Compound & Symmetry & Case & Theory & Remark & Result \\
\hline
aluminum nitride (AlN) & - & defect pair of Hf substituting for Al and Hf substituting for Al (HfAl–HfAl) & DFT-r2SCAN & - & energy of the lowest-lying structure found with net charge +2 and pair distance 4.37 Å, referenced to the closest pair -0.20 eV \\
beta-gallium(III) oxide & - & defect pair of Ca substituting for Ga and N substituting for O (CaGa–NO) & DFT-r2SCAN & - & energy of the lowest-lying structure found with net charge -2 and pair distance 3.64 Å, referenced to the closest pair -0.53 eV \\
baddeleyite-type hafnia & - & defect pair of F substituting for O and Sr substituting for Hf (FO–SrHf) & DFT-r2SCAN & - & energy of the lowest-lying structure found with net charge -1 and pair distance 4.87 Å, referenced to the closest pair 0.68 eV; energy of the lowest-lying structure found with net charge -1 and pair distance 4.98 Å, referenced to the closest pair 0.66 eV \\
gallium(III) phosphide (GaP) & - & defect pair of N substituting for P and N substituting for P (NP–NP) & DFT-r2SCAN & - & energy of the lowest-lying structure found with net charge 0 and pair distance 5.45 Å, referenced to the closest pair -0.15 eV \\
monoclinic zirconium dioxide & P2_1/c, monoclinic & defect pair of F substituting for O and Ti substituting for Zr (FO–TiZr) & DFT-r2SCAN & - & energy of the lowest-lying structure found with net charge +1 and pair distance 3.61 Å, referenced to the closest pair 0.09 eV; energy of the lowest-lying structure found with net charge +1 and pair distance 3.75 Å, referenced to the closest pair 0.14 eV; energy of the lowest-lying structure found with net charge +1 and pair distance 3.96 Å, referenced to the closest pair 0.14 eV; energy of the lowest-lying structure found with net charge +1 and pair distance 4.31 Å, referenced to the closest pair 0.08 eV; energy of the lowest-lying structure found with net charge +1 and pair distance 4.57 Å, referenced to the closest pair 0.10 eV; energy of the lowest-lying structure found with net charge +1 and pair distance 4.81 Å, referenced to the closest pair 0.13 eV \\
magnesia (MgO) & - & defect pair of Li substituting for Mg and N substituting for O (LiMg–NO) & DFT-r2SCAN & - & energy of the lowest-lying structure found with net charge -2 and pair distance 3.64 Å, referenced to the closest pair -0.43 eV; energy of the lowest-lying structure found with net charge -2 and pair distance 4.7 Å, referenced to the closest pair -0.47 eV \\
4H-silicon carbide & - & defect pair of Ga substituting for Si and N substituting for C (GaSi–NC) & DFT-r2SCAN & - & energy of the lowest-lying structure found with net charge 0 and pair distance 3.61 Å, referenced to the closest pair 0.57 eV; energy of the lowest-lying structure found with net charge 0 and pair distance 3.62 Å, referenced to the closest pair 0.57 eV \\
cubic diamond (carbon) & - & defect pair of Al on a lattice site and Si on a lattice site (AlC–SiC) & DFT-r2SCAN & - & energy of the lowest-lying structure found with net charge -1 and pair distance 2.52 Å, referenced to the closest pair -3.97 eV; energy of the lowest-lying structure found with net charge -1 and pair distance 2.95 Å, referenced to the closest pair -3.92 eV; energy of the lowest-lying structure found with net charge -1 and pair distance 3.56 Å, referenced to the closest pair -3.70 eV \\
zinc-blende InP & F-43m & Be on In's site next to Si on In's site & DFT-r2SCAN & - & energy of the lowest-lying structure found with net charge 0 and pair distance 5.91 Å, referenced to the closest pair -0.03 eV \\
rutile GeO2 & P42/mnm & F on O's site next to a vacancy of Ge & DFT-r2SCAN & F_O–v_Ge can rearrange into a lower defect & energy of the lowest-lying structure found with net charge -3 and pair distance 3.35 Å, referenced to the closest pair 1.46 eV; energy of the lowest-lying structure found with net charge -3 and pair distance 3.45 Å, referenced to the closest pair 1.50 eV; energy of the lowest-lying structure found with net charge -3 and pair distance 3.93 Å, referenced to the closest pair 1.62 eV; energy of the lowest-lying structure found with net charge -3 and pair distance 4.33 Å, referenced to the closest pair 1.35 eV; energy of the lowest-lying structure found with net charge -3 and pair distance 4.41 Å, referenced to the closest pair 1.42 eV \\
HfZrO4 & Pc & F on O's site next to F on O's site, an ordered alloy & DFT-r2SCAN & - & energy of the lowest-lying structure found with net charge +2 and pair distance 4.67 Å, referenced to the closest pair -0.04 eV; energy of the lowest-lying structure found with net charge +2 and pair distance 4.76 Å, referenced to the closest pair -0.04 eV; energy of the lowest-lying structure found with net charge +2 and pair distance 4.79 Å, referenced to the closest pair -0.04 eV \\
silicon (Si) & - & defect pair of P on a lattice site and Sb on a lattice site (PSi–SbSi) & DFT-r2SCAN & - & energy of the lowest-lying structure found with net charge +2 and pair distance 3.85 Å, referenced to the closest pair -0.26 eV; energy of the lowest-lying structure found with net charge +2 and pair distance 4.52 Å, referenced to the closest pair -0.29 eV; energy of the lowest-lying structure found with net charge +2 and pair distance 5.45 Å, referenced to the closest pair -0.34 eV \\
germanium (Ge) & - & defect pair of P on a lattice site and Sn on a lattice site (PGe–SnGe) & DFT-r2SCAN & - & energy of the lowest-lying structure found with net charge +1 and pair distance 4.01 Å, referenced to the closest pair 0.15 eV; energy of the lowest-lying structure found with net charge +1 and pair distance 4.71 Å, referenced to the closest pair 0.18 eV; energy of the lowest-lying structure found with net charge +1 and pair distance 5.68 Å, referenced to the closest pair 0.17 eV \\
cubic zinc sulphide & - & defect pair of Al substituting for Zn and Al substituting for Zn (AlZn–AlZn) & DFT-r2SCAN & - & energy of the lowest-lying structure found with net charge +2 and pair distance 5.39 Å, referenced to the closest pair -0.16 eV \\
wurtzite ZnO & P63mc & Ga on Zn's site next to In on Zn's site & DFT-r2SCAN & - & energy of the lowest-lying structure found with net charge +2 and pair distance 4.56 Å, referenced to the closest pair -0.15 eV \\
bixbyite indium(III) oxide & - & defect pair of Ga substituting for In and W substituting for In (GaIn–WIn) & DFT-r2SCAN & - & energy of the lowest-lying structure found with net charge +3 and pair distance 5.08 Å, referenced to the closest pair 0.32 eV; energy of the lowest-lying structure found with net charge +3 and pair distance 5.13 Å, referenced to the closest pair 0.32 eV \\